First-principles data

With r²SCAN+D3, we obtain for alpha-titanium aluminum carbide 312 a volume of 12 Å³/atom.